With r2SCAN, we obtain for Al3Ga3N3P2As (Pm) (1 + 1 superlattice) a volume of 15.3 A^3/atom.
With rMS-RPBEl, we obtain for TiKO3 (No. 12) a CBM effective mass of 1.36 mₑ.
With HSE12s, we obtain for VCaSrO3 (No. 13) (superlattice with 2/2 periodicity) (remark: not the ground state) a calculated band gap of 2.52 eV.
With PBEsol+SOC, we obtain for Y2ZnAl (P4/mmm) a density of states within about 0.4 eV of the Fermi energy of 0.646 states/eV per atom.
Calculations on GaAlCo2Rh2Mn2 (No. 115) (superlattice with 1/1 periodicity) with PBEsol yield a theoretical density of 8.950 g cm⁻³, a mean distance to the closest neighbouring atom of 2.514 Å, an a of 4.112 Å, a lattice parameter c of 5.820 Å, an average distance d_avg from Ga to the 8 nearest atoms of 2.524 Å and an average distance d_avg from Al to the 8 nearest atoms of 2.513 Å.
Calculations on Y2Cd5Mg5 (No. 51) (superlattice with 2/2 periodicity) with r2SCAN yield an average distance d_avg from Cd to the 12 nearest atoms of 3.190 Å.
With r2SCAN, we obtain for Cu4Ge2Se3S3 (No. 25) (superlattice with 2/2 periodicity) a formation energy of -0.35 eV per atom.
With PET-OMat-S (machine-learned potential), we obtain for Zr4SiGe (No. 125) (superlattice with 1/1 periodicity) a volume of 19.8 A^3/atom.